Simulation summary

crystal  symmetry  case  theory  remark  result
ordered YIr2Ge1.5Si0.5  P-4m2, #115  neutral iridium vacancy defect (site 1 of 3), supercell size: 30 atoms, reference: pure elements  r2SCAN+SOC  doubtful: it includes the strain energy of another functional's geometry  E_f 1.45 eV
ZrMn6Sn6  P6/mmm, #191  cadmium substitutional on tin (site 2 of 3), site fraction 1/18  DFT (r2SCAN)  -  electronic density of states near the Fermi level (within about 0.4 eV) 0.634 states/eV per atom; spin polarization ratio near the Fermi energy -38.17 %; total magnetization of the cell 63.25 μB; largest local magnetic moment (spin contribution) 3.820 μB
Rh8FeCo  Cmmm, #65  -  MACE-MPA-0 (machine-learned potential)  -  bulk elastic modulus 247 GPa
ordered In0.75Ga0.25Te  -  two-dimensional structure  vdW-DF-cx  doubtful: it includes the strain energy of another functional's geometry  heat of formation -0.19 eV per atom
Sc6GeTe5 (010)  C2/m, #12  t_film = 18.3 Å  DFT (LDA)  -  vacuum work function 3.59 eV
GaAl4B3N8  Cm, #8  neutral nitrogen vacancy defect (site 2 of 8), calculated in a cell of 32 atoms  DFT (r2SCAN)  -  total magnetization of the cell 1 μB; largest local magnetic moment (spin contribution) 0.143 μB
ordered W0.75Mo0.25S1.75Se0.25  Pm, #6  two-dimensional structure, 1L nanosheet  r2SCAN+D3(BJ)  -  theoretical energy band gap 1.84 eV
Zr3Co3ZnHg2  Amm2, #38  -  DFT (PBEsol)  -  V/N 16.2 A^3/atom
Pt4NiCu4  I4/mmm, #139  -  EAM (force field)  -  elastic stiffness coefficient c44 76.37 GPa; Poisson's ratio νH in the Hill approximation 0.380; isotropic aggregate VP 3.943 km/s; transverse sound velocity vt of the polycrystalline aggregate 1.736 km/s; elastic Debye temperature θD 251.1 K
ordered K0.25Na1.75O  P3m1, #156  -  DFT (PBEsol)  -  heat of formation -1.07 eV per atom
TiAl3  I4/mmm  -  PBEsol+DMFT  -  maximum PM-phase persistent d-shell moment 0.143 μB; maximum instantaneous local moment of a d shell 1.668 μB
ordered Sn0.5Ge0.1875Si0.3125  Pm, #6  arsenic substitutional on silicon (site 3 of 5), site fraction 1/10  DFT (LDA)  -  electronic density of states near the Fermi level (within about 0.4 eV) 0.143 states/eV per atom